Computed values

formula & symmetry & method & energy of mixing from YSc4N5 and AlSc4N5 in the I4/mmm structure [meV/atom] \\
\hline
YAlSc8N10 & Cmmm & PBEsol & 23.65 \\